Calculated properties

According to GGA-PBEsol, trigonal ScIn4SbAs5N (P3m1, no. 156) has a mass density of 5.231 g/cm^3, an average nearest-neighbor distance of 2.522 angstrom, a cell length a of 4.346 angstrom, a unit-cell edge length c of 19.69 angstrom and an average first-shell bond length around the Sb site of 2.028 angstrom.

At the GGA-PBEsol level, a 2D slab of GeSb2Se2Te2 shows an average nearest-neighbor distance of 2.839 angstrom, a thickness d from the bottommost to the topmost atom of 10.61 angstrom, a cell length a of 4.053 angstrom and a mean distance between the antimony site and the 6 closest atoms of 2.995 angstrom.

At the r2SCAN+rVV10 level, cerussite (lead(II) carbonate) (Pnma, no. 62) (+2% equibiaxial strain in (001), other strain components zero) shows an electron effective mass m* of 0.63 m_0.

According to r²SCAN, orthorhombic CsO3Cl (Pnma, no. 62) (biaxial ε_∥ = +2.4%, (001) plane) (remark: doubtful) has a directional harmonic mean hole mass ⟨1/m_h*⟩⁻¹ of 5.229 m_0.

At the MACE-MPA-0 (machine-learned potential) level, Ca2TiSnO6 (Pmm2) shows a Voigt–Reuss–Hill shear modulus of 35.07 GPa and an E_VRH of 94.39 GPa.

At the GFN1-xTB (tight binding) level, Al2AsP (P3m1) (+1.5% biaxial strain in the (10-10) plane) shows an energy relative to the unstrained structure of 3.827 meV atom⁻¹ and a mean in-plane normal stress in the tension-positive convention of 1.873 GPa.

At the GGA-PBE level, trigonal Cr4Mo4CN7 (P3m1, no. 156) (biaxial ε_∥ = +1.6%, (0001) plane) (remark: doubtful) shows a strain along the (0001) plane normal of -0.800 %.

At the RPBE+D3 level, orthorhombic ordered In0.5Ga0.5S (Pmn21, no. 31) shows a volume of 22.6 Å3/atom.

According to GGA-PBE, trigonal Al2LaGe2 (P-3m1, no. 164) (+1.5% equibiaxial strain in (0001), other strain components zero) (remark: without LO-TO splitting) has a highest Γ-point phonon frequency of 261 cm⁻¹.

At the LDA level, orthorhombic ordered Zr0.25Ti0.75O2 (Cmmm, no. 65) shows a longest center-to-vertex distance in the O coordination polyhedron of 2.060 angstrom.

According to PET-OMAD-S (machine-learned potential), tetragonal AlScBi2O6 (P4/mmm, no. 123) (under 10 GPa) has a volume of 11.2 Å3/atom.

At the SevenNet-l3i5 (machine-learned potential) level, orthorhombic Ti2PbCaO6 (Pmm2, no. 25) (remark: without LO-TO splitting) shows a highest Γ-point phonon frequency of 754 cm⁻¹.

According to GGA-PBEsol, trigonal MoSiC2 (P3m1, no. 156) (biaxial ε_∥ = +2%, (10-10) plane) (remark: without LO-TO splitting) has a highest Γ-point phonon frequency of 764 cm⁻¹.

According to GGA-PBEsol, weberite-type TaY3O7 (C2221, no. 20) (+3% equibiaxial strain in (001), other strain components zero) has a calculated band gap E_g of 3.47 eV.

At the r²SCAN level, rhombohedral Al5BN6 (R3, no. 146) shows a volume of 9.6 Å3/atom.

According to PET-MAD-S 1.6 (machine-learned potential), CuAgCl2 (P4/mmm) (remark: without LO-TO splitting) has a highest Γ-point phonon frequency of 230 cm⁻¹.